DFT results

Q: What does HSE06 on r2SCAN geometries give for a Zn atom (bonded to 4 O at 1.88 to 2.09 Å) in amorphous InGaZnO4 (cooled at 270 K/ps) (defect-free, quenched sample 8) (remark: such values missed their lab check; a learned potential made the glass)?
A: The quadrupole coupling C_Q of ⁶⁷Zn is -27.5 MHz.

Q: What does rev-vdW-DF2 give for the reaction SiN(CH3)2* + H* → HN(CH3)2* + Si* on Si-terminated hexagonal MoSi2(10-11) (remark: this method missed its lab check; the saddle is only one stage's, and another may be higher; DFT didn't follow the whole path)?
A: The activation barrier from the separately adsorbed reactants is 1.30 eV.

Q: What does DD-PBE0 on r2SCAN+rVV10 geometries give for anatase-phase TiO2 with 1 Ti replaced by Be and 2 O replaced by F in a cell of 16 formula units (lowest-energy config. found, stress σ = 0, s.g. P1) (remark: not checked against measurements)?
A: The calculated band gap is 3.60 eV.

Q: What does rev-vdW-DF2 give for SiClI2* decomposition to SiI2* + Cl* on the Si termination of C49-TiSi2(021) in the a < c < b cell setting (remark: the barrier may be far too high, as the path may not begin at the reactant's lowest pose)?
A: The Cl-Si distance in the transition state (breaking bond) is 2.24 Å, the magnitude of the transition state's imaginary frequency (rigid slab) is 21 cm-1, the net Bader charge on the adsorbate in the transition state is -0.43 e and the zero-point correction to the forward barrier is 0.00 eV.

Task: estimate the scalar-relativistic CCSD(T) result for a free pair of neutral tungsten and mercury atoms (energies in the center-of-mass system, classical scattering by the repulsive branch of the lowest state identified) (remark: not checked against measurements; less sure, as one determinant describes the pair poorly).
Answer: momentum-transfer cross section (at 100 eV) 5.76 Å² and momentum-transfer cross section (at 300 eV) 3.77 Å²

Q: What does PBEsol ΔSCF on r2SCAN+rVV10 geometries give for a C atom (bonded to 3 H and Al, and to Si of the surface) of intact adsorbed AlMe2Cl on bare β-Si3N4(0001) (coverage 0.67 per nm²) (remark: its lab check passed, but had no case like this; the surface is metastable, as it has a lower form; at best metastable, as a reacted form is lower)?
A: The core-level C 1s binding energy (from the vacuum level of the adsorbate-free surface, calibrated to one measured line) is 291.15 eV.

Q: What does DD-PBE0 on r2SCAN geometries give for a single interstitial Mo atom in a-TiO2 (in charge state +3, mean value across supercells) (remark: not checked against measurements; a learned potential made the glass; a lower path may be missing; charge or spin leaves the guest in some cells; an electronic state is unsure)?
A: The barrier to migrate 10 Å from its lowest site is 3.26 eV.

Task: estimate the DD-r2SCAN result for Mg at the Al position (Mg_Al) in wurtzite aluminum nitride (most stable geometry for each charge state) (remark: not checked against measurements).
Answer: lowest principal value of the elastic dipole (positive if it expands the crystal) (charge -1, Fermi level at the valence band top) -0.3 eV, middle principal value of the elastic dipole (positive if it expands the crystal) (charge -1, Fermi level at the valence band top) 11.2 eV and highest principal value of the elastic dipole (positive if it expands the crystal) (charge -1, Fermi level at the valence band top) 11.2 eV